pyrite palladium diselenide by RPBE => average DOS within approximately ±0.4 eV of the Fermi level 0.555 states/eV per atom
PbGe$_{7}$ (P3m1), point defect In$_{Ge}$ (site 1 of 7), site fraction 1/28 by PBEsol => average DOS within approximately ±0.4 eV of the Fermi level 0.137 states/eV per atom